First-principles data

1. BaCuGe2 [No. 63]: r2SCAN meta-GGA (remark: metallic, and in good metals electrons carry most of the heat) B/G 1.71, longitudinal sound velocity 4.11 km s⁻¹, speed of sound (transverse waves) 2.36 km s⁻¹, average speed of sound 2.62 km s⁻¹, θD 275 K, minimum lattice thermal conductivity 0.61 W/m·K
2. Li4PbMnO6 [C2]: r2SCAN+U Mn spin moment magnitude (with SOC) 2.66 μ_B
3. Sr2LaPt4Ga3 [No. 115]: r2SCAN meta-GGA lightness (L*) 77, a* value -3, CIELAB b* 10, CIE 1976 a,b chroma 11
4. Co4Pt5 [No. 139]: r2SCAN meta-GGA average volume per atom 13.6 Å³ per atom
5. ThIBr3 [C2/m]: r2SCAN+rVV10 ⟨V_Bader⟩(Th) 21.4 Å³, ⟨V_Bader⟩(I) 47.8 Å³, ⟨V_Bader⟩(Br) 39.2 Å³
6. V3C2P [P63/mmc]: r2SCAN meta-GGA formation energy -0.66 eV per atom
7. NbP2O7 [P21]: r2SCAN meta-GGA magnetisation μ0M 0.083 T
8. Ca5PbS6 [C2/m]: r2SCAN meta-GGA average electron effective mass 0.49 m_e